First-principles data

| Compound | Case | Functional | Remark | Result |
|---|---|---|---|---|
| methyl-terminated amorphous SiO2 with residual OH (2.8 Si-CH3 and 1.4 OH per nm²), a model of SiOCH | (3-aminopropyl)triethoxysilane adsorbed, 10 Pa gas pressure, 1.45 nm² cell | transition-state theory on HSE06-D3(BJ)//r2SCAN+rVV10 | not checked against measurements; one patch of a glass that a learned potential made; the slab may have a lower form | log10 θeq of the intact molecule at 250 °C, neglecting reactions -3.0 |
| bare (110) face of tungsten | MoO2Cl2 adsorbed on a full inhibitor layer of butanethiol (bound by BuSH → C4H9* + S* + ½ H2; 2.7 per nm²), 10 Pa gas pressure, 1.48 nm² cell | transition-state theory on rev-vdW-DF2//r2SCAN+rVV10 | not checked against measurements; the adsorbed precursor is ionized, so this holds only at about one per cell; with estimated vibrations | log10 θeq of the intact molecule at 400 °C, neglecting reactions -7.6 |
| a-Si3N4 surface bearing 4.3 NH2 groups and 4.3 NH groups per nm² | Co(CO)3(NO) adsorbed, 10 Pa gas pressure, 1.16 nm² cell | transition-state theory on HSE06-D3(BJ)//r2SCAN+rVV10 | not checked against measurements; its electronic state is in doubt; one patch of a glass that a learned potential made; the reference surface relaxed to a lower form; the slab has a lower form | log10 θeq of the intact molecule at 250 °C, neglecting reactions -7.9 |
| bare (10-10) face of ruthenium | butanethiol adsorbed, 10 Pa gas pressure, 0.92 nm² cell | transition-state theory on rev-vdW-DF2//r2SCAN+rVV10 | this method missed its lab check on desorption; its electronic state is in doubt; r2SCAN+rVV10's magnetism here may be an artefact | log10 θeq of the intact molecule at 250 °C, neglecting reactions 0.0 |